HSE06 gives TiIn3N4 in Pm a lowest Γ-point phonon frequency excluding acoustic modes (imaginary reported as negative) of 86.11 1/cm.

PBEsol gives rhombohedral ordered In0.5Ga0.5N in R3m a lowest Γ-point phonon frequency excluding acoustic modes (imaginary reported as negative) of 62.68 1/cm.

PBEsol gives tetragonal Au2Ni2SnSb in I4mm a lowest Γ-point phonon frequency excluding acoustic modes (imaginary reported as negative) of 56.37 1/cm.

PET-OMat-S (machine-learned potential) gives tetragonal Co2AgAl3 in P4/mmm a lowest Γ-point phonon frequency excluding acoustic modes (imaginary reported as negative) of 70.72 1/cm.

r2SCAN gives rhombohedral Ti2PtAl3 in R-3m a lowest Γ-point phonon frequency excluding acoustic modes (imaginary reported as negative) of 96.70 1/cm.

r2SCAN gives orthorhombic CoB in Pnma (+1.5% (010) biaxial strain) a lowest Γ-point phonon frequency excluding acoustic modes (imaginary reported as negative) of 189.7 1/cm.

PBEsol gives tetragonal Ba3Ga2O6 in I4/mmm a lowest Γ-point phonon frequency excluding acoustic modes (imaginary reported as negative) of 64.77 1/cm, an average electronic part of the relative permittivity of 4.734 and a n∞ (orientational average) of 2.176.

PBEsol gives tetragonal CsGaTe2 in P42/m a lowest Γ-point phonon frequency excluding acoustic modes (imaginary reported as negative) of 15.12 1/cm, an average electronic part of the relative permittivity of 4.147 and a n∞ (orientational average) of 2.036.

PET-OMat-S (machine-learned potential) gives hexagonal BaAg2Ge3 in P6/mmm a lowest Γ-point phonon frequency excluding acoustic modes (imaginary reported as negative) of 17.37 1/cm.

PET-OMAD-S (machine-learned potential) gives orthorhombic Zr3Co in Cmcm a lowest Γ-point phonon frequency excluding acoustic modes (imaginary reported as negative) of 77.23 1/cm.

r2SCAN gives HgMg3Se3Te in P3m1 (-1.2% biaxial strain in the (11-20) plane) a lowest Γ-point phonon frequency excluding acoustic modes (imaginary reported as negative) of 22.67 1/cm.

r2SCAN predicts that NiPt in R-3m (on the lattice of RuPt) (remark: doubtful: the result may have an error that comes from the set-up or the analysis) has a lowest Γ-point phonon frequency excluding acoustic modes (imaginary reported as negative) of -178.3 1/cm.

PBEsol predicts that tetragonal HfAgPtZn in I-4m2 has a lowest Γ-point phonon frequency excluding acoustic modes (imaginary reported as negative) of 90.56 1/cm.

r2SCAN predicts that orthorhombic ordered Mg0.75Hg0.25S0.75Te0.25 in Pmm2 has a lowest Γ-point phonon frequency excluding acoustic modes (imaginary reported as negative) of 21.06 1/cm.

PBEsol gives tetragonal BaAuZn2Sn in I4mm a lowest Γ-point phonon frequency excluding acoustic modes (imaginary reported as negative) of 45.11 1/cm.

MACE-MPA-0 (machine-learned potential) gives cubic MnAl in Pm-3m (-1.6% (110) biaxial strain) a lowest Γ-point phonon frequency excluding acoustic modes (imaginary reported as negative) of 266.2 1/cm.

r2SCAN gives tetragonal Rh3CuNi4 in P4/mmm (using the Rh3CuAl4 cell parameters) a lowest Γ-point phonon frequency excluding acoustic modes (imaginary reported as negative) of 82.51 1/cm.

PBEsol gives rhombohedral Nb2Ru3Sn2 in R3m a lowest Γ-point phonon frequency excluding acoustic modes (imaginary reported as negative) of 114.9 1/cm.

PBEsol predicts that tetragonal Y3FeNi2 in P4/mmm has a lowest Γ-point phonon frequency excluding acoustic modes (imaginary reported as negative) of 64.57 1/cm.

optB86b-vdW predicts that trigonal GeTe in P3m1 has a lowest Γ-point phonon frequency excluding acoustic modes (imaginary reported as negative) of 153.5 1/cm.

PBEsol gives rutile PbO2 a lowest Γ-point phonon frequency excluding acoustic modes (imaginary reported as negative) of 13.83 1/cm.

PET-OMAD-S (machine-learned potential) predicts that tetragonal NiCu2 in I4/mmm (-2.4% [110] uniaxial strain) has a lowest Γ-point phonon frequency excluding acoustic modes (imaginary reported as negative) of 146.6 1/cm.

SOGGA gives tetragonal WZnAl2 in I-4m2 (under biaxial strain of +2% in the (001) plane, other dimensions fixed) a lowest Γ-point phonon frequency excluding acoustic modes (imaginary reported as negative) of 137.0 1/cm.

r2SCAN predicts that monoclinic BeCdSe2 in Cm (at p = 1 GPa) has a lowest Γ-point phonon frequency excluding acoustic modes (imaginary reported as negative) of 38.31 1/cm, an average electronic part of the relative permittivity of 6.159 and a n∞ (orientational average) of 2.482.